DFT results

According to PBEsol on HSE06 geometries, Ca on Ga's site next to N on O's site in beta-Ga2O3 (C2/m) (charge +3, spin 1/2, on the O site with 3 Ga at a mean 1.91 Å and the Ga site with 6 O at a mean 2.00 Å, about C1 symmetry, nucleus: Ca with 5 O at 2.13 to 2.33 Å, part of the defect, 3.39 Å from the atom with the most spin) (remark: the isotropic part lacks core polarization) has an a_iso for calcium-43 of -0.42 MHz and an anisotropic ⁴³Ca hyperfine constant b (A∥ = a + 2b) of -0.24 MHz.
According to r2SCAN on HSE06 geometries, Al-site Sc adjacent to Al-site Ca in w-aluminum nitride (charge 0, spin 1/2, about C1 symmetry, nucleus: Ca with 4 N at 2.18 to 2.23 Å, part of the defect, 2.23 Å from the atom with the most spin) (remark: the isotropic part lacks core polarization) has an a_iso for calcium-43 of -5.53 MHz and an anisotropic ⁴³Ca hyperfine constant b (A∥ = a + 2b) of -8.32 MHz.